Computed values

Calculations on FeRh8 in I4/mmm with DFT-r2SCAN yield a D(EF) of 1.24 per eV per atom.
With r2SCAN+U, we obtain for nickel cobalt chromium oxide (NiCoCrO4) in P4122 a Ni magnetic moment of 1.61 μB, a Co magnetic moment of -2.77 μB and a Cr magnetic moment of 2.34 μB.
Calculations on C34H30N2NiO12 in P-1 with r2SCAN+rVV10 yield a magnitude of CQ(Ni) of 17.8 MHz and a position of the highest-frequency peak in the nickel NQR spectrum of 8.95 MHz.
Calculations on the Sc-Hf compound ScHf2 in C2/c with DFT-r2SCAN yield a Hf–Hf nearest-neighbor distance of 3.11 angstrom and a closest Sc–Hf contact distance of 3.14 angstrom.
With r2SCAN+rVV10, we obtain for tantalum nickel selenide (Ta2NiSe7) in C2/m an average Bader charge of Ni of 0.37 e, an average Bader charge of Ta of 1.84 e and an average Bader charge of Se of -0.58 e.
Calculations on tetragonal zircon BiVO4 in I41/amd with DFT-r2SCAN yield a splitting of the top two valence bands of 0.69 eV.
Calculations on the Ru-Al-Sn compound Ru3Al2Sn in P4/mmm with DFT-r2SCAN yield a per-atom electron population of the occupied Sn(5p) states of 2.4 and a Sn 5p-band center vs. EF (occupied states) of -4.54 eV.
With r2SCAN+U, we obtain for calcium nickel oxide (CaNiO3) in R-3c an average Bader charge of Ca of 1.61 e, an average Bader charge of Ni of 1.51 e and an average Bader charge of O of -1.04 e.
Calculations on rubidium thallium palladium bromide (RbTlPdBr4) in Pmmm with r2SCAN+rVV10 yield an electron effective mass along b of 0.56 m₀, an electron effective mass along the c axis of 0.60 m₀ and an electron mass parallel to the a-axis of 5.5 m₀.
Calculations on Fr4O5At in I4 with r2SCAN+rVV10 yield an effective mass of electrons in the (001) plane of 4.6 m₀ and an electron effective mass along the c axis of 28 m₀.
Calculations on thallium copper scandium fluoride (TlCuScF6) in C2 with DFT-r2SCAN yield a volume per atom of 17.1 Å^3/atom.
With DFT-r2SCAN, we obtain for the Y-Ni-Ru compound Y2Ni15Ru2 in R-3m an E_f of -0.15 eV/atom.
Calculations on the Nb-V-Ir compound Nb4VIr5 in P4/mmm with DFT-r2SCAN yield a density of states at the Fermi level with spin-orbit coupling of 0.74 per eV per atom and a cohesive energy per atom with spin-orbit coupling (SOC) of 6.79 eV/atom.
With DFT-r2SCAN, we obtain for Ca2Ir3O8 in R-3m a wavelength of the dip in reflectivity of 670 nm and a reflectance at the dip of 4 %.
Calculations on La2IrZn2 in C2/m with DFT-r2SCAN yield a D(EF) of 0.66 per eV per atom.
With DFT-r2SCAN, we obtain for gadolinium protactinium manganese silicide (GdPaMn4Si4) in P4/mmm a Gd-projected spin moment magnitude from a calculation with spin-orbit coupling of 7.11 μB, a Mn-projected spin moment magnitude from a calculation with spin-orbit coupling of 3.21 μB and a total spin moment (SOC included) of 7.40 μB per formula unit.
Calculations on scandium palladium antimonide (ScPd8Sb2) in C2/m with DFT-r2SCAN yield an average Bader charge of Sc of 1.68 e, an average Bader charge of Pd of -0.35 e and an average Bader charge of Sb of 0.58 e.
Calculations on PbMn5Cl12 in C2/m with r2SCAN+U+rVV10 yield a depth of the opposite-spin VBM below the overall VBM of 0.12 eV and an energy of the other spin channel's band edge above the conduction band minimum of 0.28 eV.
With r2SCAN+U shifted to the HSE06 gap, we obtain for yttrium nickel titanium oxide (Y2NiTiO6) in R3 an E_onset (direct absorption, α = 1/μm) of 4.70 eV, a calculated energy difference ΔE (absorption onset minus band gap) of 0.06 eV, an E_onset (direct absorption, α = 10/μm) of 4.77 eV, a direct absorption coefficient at 589 nm of 0.00 per μm and a maximum theoretical PV efficiency for a 0.5-micrometer-thick absorber (direct absorption only) of 0.0 %.
Calculations on recoil-free γ-ray resonance absorption by tin-119 in La-Ga-Sn compound La12Ga5Sn in Immm with DFT-r2SCAN yield an isomer shift (IS) at the Sn site relative to CaSnO3 or SnO2 of 1.83 mm/s, a tin quadrupole splitting Δ of -0.77 mm/s, an electric field gradient Vzz at Sn of 9.25 ×10²¹ V/m² and an asymmetry parameter η of the Sn EFG tensor of 0.19.
With r2SCAN shifted to the HSE06 gap, we obtain for RbAuSiH6 in P1 a static refractive index n(0) of 1.79, a high-frequency dielectric constant of 3.22, an index of refraction at 589 nm of 1.84, a birefringence in the long-wavelength limit of 0.072, a double refraction for 589 nm light of 0.075 and an Abbe number of 22.
With r2SCAN+rVV10, we obtain for CuPuBr5 in C2/c a calculated bandgap of 0.07 eV.
With r2SCAN+rVV10, we obtain for Tl2HgI2Br2 in Ama2 a volume per atom of 35.9 Å^3/atom.
Calculations on calcium lead hydride (Ca3PbH2) in Cmcm with DFT-r2SCAN yield an average QTAIM atomic volume of Ca of 15.8 Å³, an average QTAIM atomic volume of Pb of 63.1 Å³ and an average QTAIM atomic volume of H of 11.6 Å³.